DFT results

With DFT (PBEsol), we obtain for RbTlBr4 (P2_1/c, monoclinic) a formation energy per atom of -1.03 eV atom⁻¹.
With SevenNet-l3i5+D3(BJ) (machine-learned potential), we obtain for SbGaSe2Te (R3m) a formation energy per atom of -0.28 eV atom⁻¹.
With DFT (PBE), we obtain for Cr2OSeBr2 (Pmm2, orthorhombic) (remark: doubtful: it includes the strain energy of another functional's geometry) a formation energy per atom of -0.92 eV atom⁻¹.
Calculations on Co2PtNiP2 (P-62m, hexagonal) with DFT (r2SCAN) (remark: doubtful: it includes the strain energy of another functional's geometry) yield a formation energy per atom of -0.27 eV atom⁻¹.
Calculations on SrAg2Al2 (I4/mmm, tetragonal) with revPBE yield a formation energy per atom of -0.28 eV atom⁻¹.
Calculations on ordered ZrS1.5Se0.5 (P3m1, trigonal) with DFT-LDA yield a formation energy per atom of -1.68 eV atom⁻¹.
Calculations on Y2Fe5Co12 (R-3m) with DFT (PBE) yield a formation energy per atom of -0.10 eV atom⁻¹.
With MS2, we obtain for GeCoSi (F-43m, cubic) a formation energy per atom of -0.21 eV atom⁻¹.
With MACE-MPA-0 (machine-learned potential), we obtain for MgZrN2 (R-3m, rhombohedral) a formation energy per atom of -1.37 eV atom⁻¹.
With DFT (PBE), we obtain for Bi2IrMnO6 (P4mm) a formation energy per atom of -0.99 eV atom⁻¹.
Calculations on InAlPAs (Pmm2) with MACE-MPA-0 (machine-learned potential) yield a formation energy per atom of -0.38 eV atom⁻¹.
Calculations on NbW3S4Se4 (Pm, monoclinic) with PET-OMat-S (machine-learned potential) (remark: doubtful: it includes the strain energy of another functional's geometry) yield a formation energy per atom of -0.73 eV atom⁻¹.
With r²SCAN+rVV10, we obtain for B1 LaS a formation energy per atom of -2.52 eV atom⁻¹. When it is measured, the formation enthalpy is -456 kJ/mol (298 K).
With MACE-MPA-0+D3(BJ) (machine-learned potential), we obtain for H2O (P4_2nm, tetragonal) a formation energy per atom of -1.20 eV atom⁻¹. When H2O (ice, P63/mmc) is measured, the formation enthalpy is -292.72 kJ/mol (298 K).
With DFT (r2SCAN), we obtain for HfNbGe4 (F222, orthorhombic) a formation energy per atom of -0.37 eV atom⁻¹.
Calculations on PbSrRu2O6 (Imm2, orthorhombic) with DFT (PBE) yield a formation energy per atom of -1.39 eV atom⁻¹.
With r²SCAN+D3(BJ), we obtain for beta-GaTe (remark: doubtful: it includes the strain energy of another functional's geometry) a formation energy per atom of -0.41 eV atom⁻¹. In experiments on GaTe (C2/m), the formation enthalpy is -78.8 kJ/mol (298 K, calorimetry).
With DFT (PBEsol), we obtain for TaWC (P3m1) (remark: doubtful: it includes the strain energy of another functional's geometry) a formation energy per atom of -0.37 eV atom⁻¹.
Calculations on Li2TaNbO6 (R3, rhombohedral) (40% unlike-species pairs, R3 ordering) with DFT-LDA yield a formation energy per atom of -2.89 eV atom⁻¹.
With WC, we obtain for InAlAsSb (R3m) a formation energy per atom of -0.20 eV atom⁻¹.
Calculations on a sheet of ordered Mg0.5Hg0.5Br2 with DFT (PBEsol) yield a formation energy per atom of -1.10 eV atom⁻¹.
Calculations on a sheet of Sb2Te3 with DFT (r2SCAN) yield a formation energy per atom of -0.11 eV atom⁻¹.
Calculations on a sheet of InI with DFT (PBE) (remark: doubtful: it includes the strain energy of another functional's geometry) yield a formation energy per atom of -0.53 eV atom⁻¹.
Calculations on LaAlO3 (P3m1, trigonal) with SevenNet-0 (machine-learned potential) yield a formation energy per atom of -2.81 eV atom⁻¹. In the lab, LaAlO3 (perovskite, R-3c) shows a formation enthalpy of -3.7345 eV/atom (298 K).
With DFT (PBEsol), we obtain for Ca2Ge (Fm-3m) a formation energy per atom of -0.61 eV atom⁻¹.
Calculations on Ga3SbAs2 (P3m1, trigonal) with DFT (PBEsol) yield a formation energy per atom of -0.22 eV atom⁻¹.
Calculations on CuNbO3 (R3c, rhombohedral) with DFT (PBE) (remark: doubtful: it includes the strain energy of another functional's geometry) yield a formation energy per atom of -1.88 eV atom⁻¹.
Calculations on HfZrNb2O8 (C2/m, monoclinic) with WC (remark: doubtful: it includes the strain energy of another functional's geometry) yield a formation energy per atom of -3.13 eV atom⁻¹.
Calculations on Th2AlAu3 (P-6m2, hexagonal) with DFT (PBEsol) yield a formation energy per atom of -0.66 eV atom⁻¹.
Calculations on YScO3 (I4/mcm, tetragonal) with DFT (PBE) yield a formation energy per atom of -3.34 eV atom⁻¹.
Calculations on MnFeAu2 (Pmmm) with DFT (r2SCAN) (remark: doubtful: it includes the strain energy of another functional's geometry) yield a formation energy per atom of -0.05 eV atom⁻¹.
With DFT (r2SCAN), we obtain for tetragonal PbTiO3 (P4mm, tetragonal) (remark: doubtful: it includes the strain energy of another functional's geometry) a formation energy per atom of -2.59 eV atom⁻¹. In the lab, PbTiO3 (P4mm) shows a formation enthalpy of -1198.7 kJ/mol (macedonite, 298.15 K).